r²SCAN gives Al₂K₁₂O₅ [F4̄3m] a mean atomic volume of 51.1 Å3/atom.